Simulation summary

InGa₂As₃ (P31m), antimony on the arsenic site (Sb_As) (next to 4 Ga), 1 in 18
functional: optB86b-vdW
calculated gap between the highest occupied and lowest unoccupied levels: 0.000 eV

In₁₂Ga₁₂PN₁₉As₄ (P3m1)
functional: r²SCAN+rVV10
calculated gap between the highest occupied and lowest unoccupied levels: 0.000 eV

ordered W₀.₅Mo₀.₅S₀.₅SeTe₀.₅ (P3m1)
functional: r²SCAN+D3(BJ)
calculated gap between the highest occupied and lowest unoccupied levels: 0.000 eV

HgZnTe2 (I-42d)
functional: DFT-PBEsol
calculated gap between the highest occupied and lowest unoccupied levels: 0.134 eV

barium chromate(VI) (BaCrO₄) (Pnma), vanadium on the chromium site, 1 in 8
functional: DFT-PBEsol
calculated gap between the highest occupied and lowest unoccupied levels: 0.000 eV

open-framework elemental silicon (Si24) (Cmcm), substitutional silver impurity (Ag_Si) (site 2 of 3), 1 in 36
functional: DFT (LDA)
calculated gap between the highest occupied and lowest unoccupied levels: 0.000 eV

HfCl₂Br₂ (P2/c), vanadium on the hafnium site, 1 in 6
functional: DSH
calculated gap between the highest occupied and lowest unoccupied levels: 3.602 eV
total magnetic moment per cell: 1 μB
maximum local spin moment: 1.132 μB

LiAuP₂ (C2/m), antimony on the phosphorus site (Sb_P), 3.12% Sb
functional: DFT-PBEsol
calculated gap between the highest occupied and lowest unoccupied levels: 0.000 eV

double perovskite Ba₂CoReO₆
functional: r²SCAN+rVV10
remark: not the ground state
calculated gap between the highest occupied and lowest unoccupied levels: 0.000 eV

ordered Ga₀.₅Al₂.₅N₂P (P3m1), neutral missing aluminum atom (v_Al) (site 1 of 5), 36-atom cell
functional: hybrid DFT (HSE06)
calculated gap between the highest occupied and lowest unoccupied levels: 0.000 eV
total magnetic moment per cell: 1 μB
maximum local spin moment: 0.252 μB

NaLi2Sb (Fm-3m), neutral Li-on-Sb antisite, 32-atom cell
functional: MS0
calculated gap between the highest occupied and lowest unoccupied levels: 0.000 eV

SnGe₆STe₆ (Cm), neutral missing tellurium atom (v_Te) (site 5 of 6), 42-atom cell
functional: DFT (r2SCAN)
calculated gap between the highest occupied and lowest unoccupied levels: 0.000 eV

InGa₆As₄Sb₃ (P1), neutral missing arsenic atom (v_As) (site 4 of 4), 28-atom cell
functional: hybrid DFT (HSE06)
calculated gap between the highest occupied and lowest unoccupied levels: 0.000 eV

Mg₂Cd₃ZnTe₆ (Cm), lithium on the magnesium site (Li_Mg) (site 1 of 2), 25% Li
functional: MGGAC
calculated gap between the highest occupied and lowest unoccupied levels: 0.000 eV

ordered In₀.₅Ga₀.₂₅Al₀.₂₅As (I-42m)
functional: DFT (LDA)
calculated gap between the highest occupied and lowest unoccupied levels: 0.098 eV

iron(II) diphosphate (Fe₂P₂O₇) (C2/m), neutral missing oxygen atom (v_O) (site 1 of 3), 33-atom cell
functional: SCAN0
calculated gap between the highest occupied and lowest unoccupied levels: 4.897 eV
total magnetic moment per cell: 24 μB
maximum local spin moment: 3.754 μB

ordered YSc₀.₇₅In₀.₂₅N₂ (R3m), neutral missing scandium atom (v_Sc) (site 3 of 3), 48-atom cell
functional: DD-RSH-CAM
calculated gap between the highest occupied and lowest unoccupied levels: 0.000 eV
total magnetic moment per cell: 3 μB
maximum local spin moment: 0.442 μB

CuSnSbSe3 (P21/m), neutral Sn interstitial, 24-atom cell
functional: rev-vdW-DF2
calculated gap between the highest occupied and lowest unoccupied levels: 0.000 eV

In₃Al₃P₅Sb (Cm), neutral missing phosphorus atom (v_P) (site 4 of 5), 36-atom cell
functional: DFT-PBEsol
calculated gap between the highest occupied and lowest unoccupied levels: 0.000 eV

In3Ga3N2As4 (Cm)
functional: r²SCANh
remark: doubtful
calculated gap between the highest occupied and lowest unoccupied levels: 0.185 eV

AgCdAlTe₃ (Cm), gallium on the cadmium site (Ga_Cd), 1 in 6
functional: DFT (LDA)
calculated gap between the highest occupied and lowest unoccupied levels: 0.000 eV

ScInS3 (Cc), P substituting for S (next to 2 In and 1 Sc), 1 in 18
functional: DD-r²SCANH
calculated gap between the highest occupied and lowest unoccupied levels: 1.776 eV
total magnetic moment per cell: 1 μB
maximum local spin moment: 0.488 μB

zirconium(IV) silicate (ZrSiO₄) (I4₁/amd), arsenic on the oxygen site (As_O), 1 in 32
functional: AM05
calculated gap between the highest occupied and lowest unoccupied levels: 0.728 eV

ordered Ge₀.₁₈₇₅Si₀.₈₁₂₅ (P1), neutral missing silicon atom (v_Si) (site 3 of 7), 32-atom cell
functional: TASK
calculated gap between the highest occupied and lowest unoccupied levels: 0.000 eV

zinc-blende InAs (F-43m), Sb substituting for In, 1 in 16
functional: vdW-DF3-opt1
calculated gap between the highest occupied and lowest unoccupied levels: 0.071 eV

ordered CuInS₁.₅Te₀.₅ (C2), silver on the copper site (Ag_Cu), 1 in 8
functional: DFT (LDA)
calculated gap between the highest occupied and lowest unoccupied levels: 0.124 eV

TiSn₃S₇Se (R3m), neutral interstitial selenium (Seᵢ), 24-atom cell
functional: MGGAC
remark: doubtful: the moment doesn't fit the electron count, so bands are partly filled on this k-mesh
calculated gap between the highest occupied and lowest unoccupied levels: 0.000 eV

Ga₇NP₂As₄ (P1), tin on the arsenic site (Sn_As) (site 4 of 4), 1 in 8
functional: hybrid DFT (HSE06)
calculated gap between the highest occupied and lowest unoccupied levels: 0.000 eV

Pb5Sn3SeTe7 (R3m), Sb substituting for Te (site 5 of 7), 14.3% Sb
functional: TPSS
calculated gap between the highest occupied and lowest unoccupied levels: 0.000 eV

laitakarite (Bi4Se3) (R-3m)
functional: HSE12s
calculated gap between the highest occupied and lowest unoccupied levels: 0.000 eV

Cd3Hg2Se5 (R3m), Cu substituting for Cd (site 3 of 3), 16.7% Cu
functional: DFT (r2SCAN)
calculated gap between the highest occupied and lowest unoccupied levels: 0.000 eV

ordered AlP₀.₁₂₅As₀.₈₇₅ (R3), neutral interstitial phosphorus (Pᵢ), 64-atom cell
functional: DFT (LDA)
calculated gap between the highest occupied and lowest unoccupied levels: 0.000 eV